{"compound": "HgCdZn2S3Se", "space_group": "Pm, #6", "method": "GGA-PBEsol", "aggregate compressional wave velocity V_P [km s⁻¹]": 4.106, "polycrystalline shear wave velocity [km s⁻¹]": 2.000, "Debye characteristic temperature from elastic data [K]": 236.3}
{"compound": "ZrHfGe2O8", "space_group": "I-4m2, #119", "system": "+1.6% biaxial strain in the (100) plane", "method": "r²SCAN", "cell volume per atom [Å³/atom]": 12}
{"compound": "rubidium indium iodide (RbIn4I5)", "space_group": "I4/m, #87", "method": "PBE0+SOC", "elastic stiffness constant C33 [GPa]": 30.99, "elastic stiffness constant C44 [GPa]": 2.30, "Hill-averaged Poisson ratio": 0.324}
{"compound": "molybdenum nitride (MoN)", "space_group": "P6_3/mmc, #194", "system": "+1.2% biaxial strain in the (10-10) plane", "method": "rev-vdW-DF2", "D(E) averaged from about 0.2 eV below to about 0.2 eV above E_F [states/eV per atom]": 0.398}
{"compound": "Sn2Si3", "space_group": "C2/m", "method": "GFN1-xTB (tight binding)", "cell volume per atom [Å³/atom]": 25}
{"compound": "zirconium nickel silicide (ZrNiSi)", "space_group": "C2/m, #12", "method": "r²SCAN", "crystallographic density D_x [g/cm3]": 6.598, "⟨d_NN⟩ [Å]": 2.438, "lattice constant a [Å]": 9.607, "b-axis lattice constant [Å]": 3.781, "c-axis lattice parameter [Å]": 6.429, "β (conventional cell) [degrees]": 129.9}
{"compound": "AgBiO3", "space_group": "C2/m", "method": "r²SCAN", "mean Bi-site bond distance (CN = 6) [Å]": 2.136}
{"compound": "SnTiNbTaS8", "space_group": "P-1, #2", "method": "r2SCAN+D3(BJ)", "remark": "doubtful: the cell and its end members may not have kept one structure", "ΔH_mix relative to Nb2TiSnS8 (P-1) and Ta2TiSnS8 (P-1) [meV/atom]": -1.698}
{"compound": "InAg4Sn intermetallic", "space_group": "C2/m, #12", "method": "PET-OMat-S (machine-learned potential)", "Hill shear modulus [GPa]": 16.52, "polycrystalline Young's modulus (Hill) [GPa]": 45.91, "Hill-averaged Poisson ratio": 0.390, "aggregate compressional wave velocity V_P [km s⁻¹]": 3.159, "polycrystalline shear wave velocity [km s⁻¹]": 1.342, "Debye characteristic temperature from elastic data [K]": 166.2}
{"compound": "InSc3O6", "space_group": "R-3", "method": "r²SCAN", "remark": "doubtful", "reciprocal of the direction-averaged inverse hole effective mass [m_e]": 1.562}
{"compound": "sodium lithium beryllium arsenide (NaLiBe2As2)", "space_group": "P-3m1, #164", "method": "AM05", "compression modulus [GPa]": 46}
{"compound": "hafnium titanium oxide (Hf2Ti2O)", "space_group": "P4/mmm, #123", "system": "+2% uniaxial strain along [110]", "method": "HSE06", "computed bandgap energy [eV]": 0.0}